Computed values

V2NbBaO8 (C2/m)
functional: r²SCAN+U
per-atom electron population of the occupied O(2p) states: 4.8
EF-referenced center of mass of the occupied O 2p partial DOS: -5.17 eV

AuPt2Zr2 (P4/mbm)
functional: r2SCAN
volume: 18.8 Å³ per atom

NiMn2P3O12 (C2)
functional: r²SCAN+U shifted to the HSE06 gap
refractive index in the long-wavelength limit: 2.00
electronic part of the relative permittivity (εel): 3.99
index of refraction at 589 nm: 2.29
long-wavelength Δn: 0.104
refractive-index anisotropy at 589 nm: 0.390
energy at which direct absorption first reaches 1 per micrometre: 2.30 eV

LaAuSi (P-6m2)
functional: r2SCAN
volume: 23.4 Å³ per atom

La5Si2P2 (Cmce)
functional: r²SCAN+rVV10
smallest silicon–silicon separation d_min: 2.50 Å
shortest La–P distance: 3.02 Å

Fe3Ca2O8 (P-1)
functional: r²SCAN+U
volume: 11.9 Å³ per atom

OsCuAcO6 (P1)
functional: r2SCAN
magnetic moment: 0.00 μB per atom

CuCo2Y (R3m)
functional: r2SCAN
abs. cross section per particle volume (small sphere in water, 400–700 nm): 14 μm²/μm³
abs. cross section per particle volume (small sphere in water, 700–1350 nm): 5.0 μm²/μm³

RhMo2Nb3 (P4/mmm)
functional: r2SCAN
unscreened intraband plasma energy: 4.35 eV
lowest of the three principal unscreened plasma energies: 3.79 eV
lowest plasmon frequency: 11.41 eV
plasmonic quality factor −ε1/ε2 at 633 nm: 0.33
percentage of solar radiation absorbed by an opaque slab: 33 %
visible light transmittance of a 10 nm film: 12 %

GdVP2O8 (C2)
functional: r²SCAN+U
theoretical band-gap energy: 1.77 eV

Sn2Ba8Sb (C2/m)
functional: r2SCAN
elastic constant C11: 22.3 GPa
elastic constant C12: 13.0 GPa
elastic constant C13: 9.3 GPa
elastic constant C22: 35.2 GPa
elastic constant C23: 13.9 GPa
elastic constant C33: 25.6 GPa

ordered VMnFeGe0.5Si0.5 (P-4m2)
functional: r2SCAN
Fermi-level density of states: 0.062 per eV per atom